formula, symmetry, system, method, remark, formation enthalpy [eV]
SnSi₅Ge₆, Pmm2, "neutral Si vacancy (VSi) (site 3 of 3), 24-atom simulation cell, with respect to the elemental phases", DFT (PBE), doubtful: it includes the strain energy of another functional's geometry, 2.27
cubic gallium monophosphide, -, "neutral P vacancy (VP), 32-atom simulation cell, P-rich chemical potentials", DFT (LDA), -, 3.63
Nb₂Mo₄IrPt, Pm, "neutral Nb vacancy (VNb) (site 1 of 2), 32-atom simulation cell, with respect to the elemental phases", DFT (LDA), -, 3.04
PbHgS2, R3m, "neutral Hg vacancy, 28-atom cell, from the pure elements", DFT (LDA), doubtful: it includes the strain energy of another functional's geometry, 2.45
zinc orthosilicate phase II, -, "neutral Zn vacancy (VZn), 28-atom simulation cell, with respect to the elemental phases", DFT (PBE), -, 6.14
Ge2SiN4, Cc, "neutral Ge vacancy (site 1 of 2), 28-atom cell, from the pure elements", PW91, doubtful: it includes the strain energy of another functional's geometry, 7.05
ordered GaAs₀.₅Sb₀.₅, P3m1, "neutral Ga on the As site (GaAs), 36-atom simulation cell, with respect to the elemental phases", DFT (PBEsol), -, 1.39
PtHg2GaPb2, R-3m, "neutral Pt vacancy, 24-atom cell, from the pure elements", DFT (r2SCAN), doubtful: it includes the strain energy of another functional's geometry, 1.09
InGaAlSb₃, Cm, "neutral Sb vacancy (VSb) (next to 1 Al, 1 Ga and 2 In), 36-atom simulation cell, with respect to the elemental phases", DFT (PBEsol), -, 2.50
Co₃Zn₂O₈, P6₃mc, "neutral Zn on the Co site (ZnCo), 26-atom simulation cell, with respect to the elemental phases", DFT (PBEsol), -, 1.53
CaIrO3, Cmcm, "neutral O vacancy (5-fold site), 30-atom cell, from the pure elements", DFT (PBEsol), -, 3.25
TaMoSe₄, P6̄m2, "neutral Mo vacancy (VMo), 24-atom simulation cell, with respect to the elemental phases", PET-OMat-S (machine-learned potential), doubtful: it includes the strain energy of another functional's geometry, 4.72
ordered Ta₀.₅Nb₀.₅C, R3̄m, "neutral Ta vacancy (VTa), 28-atom simulation cell, with respect to the elemental phases", MACE-MPA-0 (machine-learned potential), -, 4.27
Zr₂W₂C₃, R3m, "neutral C vacancy (VC) (site 1 of 3), 28-atom simulation cell, with respect to the elemental phases", DFT (r2SCAN), -, 1.92
YInV2O8, I-4, "neutral O vacancy (3-fold site), 24-atom cell, from the pure elements", DFT (PBEsol), doubtful, 4.52
RbLuOS, R3m, "neutral Rb self-interstitial (Rbᵢ), 28-atom simulation cell, with respect to the elemental phases", PET-OMat-S+D3(BJ) (machine-learned potential), -, 3.93